DFT results

At the PBEsol level, the (110) surface of B2 MgSc (Pm-3m) (10.1 Å film) shows a D(E) averaged from about 0.2 eV below to about 0.2 eV above EF of 1.470 states/eV per atom.

At the LDA level, the (10-10) face of Ta2N (tantalum nitride) (P-3m1) (10.8 Å thick layer) shows a D(E) averaged from about 0.2 eV below to about 0.2 eV above EF of 0.607 states/eV per atom.

At the rSCAN level, Cr3S4-type Co3Se4 shows a D(E) averaged from about 0.2 eV below to about 0.2 eV above EF of 0.460 states/eV per atom, a DOS spin polarization near EF of -3.02 % and a maximum spin magnetic moment on a single atom of 1.156 μ_B.

At the r2SCAN level, the (11-20) face of RuCuAl4 intermetallic (R-3m) (4.1 Å thick layer) shows a D(E) averaged from about 0.2 eV below to about 0.2 eV above EF of 0.738 states/eV per atom.

At the LDA level, the (100) face of CaFe2P2 (calcium iron phosphide) (I4/mmm) (5.7 Å thick layer) shows a D(E) averaged from about 0.2 eV below to about 0.2 eV above EF of 0.886 states/eV per atom, a DOS spin polarization near EF of -39.88 % and a maximum spin magnetic moment on a single atom of 0.437 μ_B.

At the RPBE level, the (100) face of NbCrN (niobium chromium nitride) (P4/nmm) (4.5 Å thick layer) (remark: doubtful) shows a D(E) averaged from about 0.2 eV below to about 0.2 eV above EF of 0.867 states/eV per atom.

According to PBE, NbSSe (P6_3mc) has a D(E) averaged from about 0.2 eV below to about 0.2 eV above EF of 0.907 states/eV per atom.

According to r2SCAN, Ta3WN4 (Imm2) has a D(E) averaged from about 0.2 eV below to about 0.2 eV above EF of 0.276 states/eV per atom.

At the PBE level, the (10-10) face of HfWN2 (hafnium tungsten nitride) (P-3m1) (5.0 Å thick layer) shows a D(E) averaged from about 0.2 eV below to about 0.2 eV above EF of 0.476 states/eV per atom.

At the PBE level, the (100) face of MoGeSi (I4mm) (6.6 Å thick layer) shows a D(E) averaged from about 0.2 eV below to about 0.2 eV above EF of 0.774 states/eV per atom.

According to PBE, the (001) surface of HfTiSi (Cmcm) (10.7 Å film) has a D(E) averaged from about 0.2 eV below to about 0.2 eV above EF of 1.171 states/eV per atom.

At the LDA level, 3R-NbS2 shows a D(E) averaged from about 0.2 eV below to about 0.2 eV above EF of 0.858 states/eV per atom and an average Fermi velocity of 2.546 10⁵ m/s.

At the r2SCAN+rVV10 level, the (100) face of CaPd2As2 (calcium palladium arsenide) (I4/mmm) (4.3 Å thick layer) (remark: doubtful) shows a D(E) averaged from about 0.2 eV below to about 0.2 eV above EF of 0.403 states/eV per atom.

According to PBEsol, the (110) face of Hf2RuNi intermetallic (P4/mmm) (4.5 Å thick layer) has a D(E) averaged from about 0.2 eV below to about 0.2 eV above EF of 0.650 states/eV per atom.

At the PBEsol level, a (001) film of TiSi2 (about 7 Å thick, with Ni for the outermost Si) shows a D(E) averaged from about 0.2 eV below to about 0.2 eV above EF of 1.059 states/eV per atom.

According to r2SCAN, the (101) face of C16 Zr2Ni (8.2 Å thick layer) has a D(E) averaged from about 0.2 eV below to about 0.2 eV above EF of 1.159 states/eV per atom.

At the LDA (VWN) level, a sheet of VS2 (P-3m1) (3 layers) shows a D(E) averaged from about 0.2 eV below to about 0.2 eV above EF of 0.676 states/eV per atom.

At the PBE+D3(BJ) level, an atomically thin sheet of FeTaSe4 (iron tantalum selenide) (Cm) (2L) (remark: doubtful) shows a D(E) averaged from about 0.2 eV below to about 0.2 eV above EF of 0.292 states/eV per atom.

According to PBEsol, the (001) face of orthorhombic PtSi (Pnma) (12.0 Å thick layer) has a D(E) averaged from about 0.2 eV below to about 0.2 eV above EF of 0.331 states/eV per atom.

According to PBE, NaPd3 intermetallic (I4/mmm) has a D(E) averaged from about 0.2 eV below to about 0.2 eV above EF of 1.142 states/eV per atom and an average Fermi velocity of 2.174 10⁵ m/s.

At the PBE+D3 level, the (111) face of Ag (7.0 Å thick layer) shows a D(E) averaged from about 0.2 eV below to about 0.2 eV above EF of 0.296 states/eV per atom.

According to LDA, the (001) face of alpha-WSi2 (11.7 Å thick layer) has a D(E) averaged from about 0.2 eV below to about 0.2 eV above EF of 0.494 states/eV per atom.

According to PBEsol, a thin (110)-oriented layer of Nb (thickness ~9 Å, Ti replacing the outermost Nb atoms) has a D(E) averaged from about 0.2 eV below to about 0.2 eV above EF of 1.811 states/eV per atom, a DOS spin polarization near EF of 11.04 % and a maximum spin magnetic moment on a single atom of 0.512 μ_B.

At the LDA level, a sheet of Ta2PdS6 (C2/m) (1 layer) shows a D(E) averaged from about 0.2 eV below to about 0.2 eV above EF of 0.157 states/eV per atom.

At the LDA level, SbGaSe2Te (R3m) shows a D(E) averaged from about 0.2 eV below to about 0.2 eV above EF of 0.173 states/eV per atom.

At the PBEsol level, the (001) face of CoNiSi2 (cobalt nickel silicide) (P2_1) (13.3 Å thick layer) shows a D(E) averaged from about 0.2 eV below to about 0.2 eV above EF of 0.479 states/eV per atom.

At the PBE level, the (100) face of LiCoAs (lithium cobalt arsenide) (P4/nmm) (9.4 Å thick layer) shows a D(E) averaged from about 0.2 eV below to about 0.2 eV above EF of 0.674 states/eV per atom.

According to LDA, the (010) face of CoFe intermetallic (Cmmm) (6.0 Å thick layer) has a D(E) averaged from about 0.2 eV below to about 0.2 eV above EF of 0.988 states/eV per atom, a DOS spin polarization near EF of -58.24 % and a maximum spin magnetic moment on a single atom of 2.649 μ_B.

According to PBE, an atomically thin sheet of ZrBr (zirconium bromide) (R-3m) (1 ML) (remark: doubtful) has a D(E) averaged from about 0.2 eV below to about 0.2 eV above EF of 0.197 states/eV per atom.

At the r2SCAN level, the (11-20) face of AlB2-type LuB2 (P6/mmm) (9.6 Å thick layer) (remark: doubtful) shows a D(E) averaged from about 0.2 eV below to about 0.2 eV above EF of 0.385 states/eV per atom.

At the PBE level, the (001) face of Mo3Ge2Si4 (C2/m) (6.2 Å thick layer) shows a D(E) averaged from about 0.2 eV below to about 0.2 eV above EF of 0.659 states/eV per atom.

At the PBEsol level, the (001) face of ThB12 (thorium boride) (Fm-3m) (7.6 Å thick layer) (remark: doubtful: the average over energy may be far from the value at the Fermi level itself, and can even change the other way) shows a D(E) averaged from about 0.2 eV below to about 0.2 eV above EF of 0.399 states/eV per atom.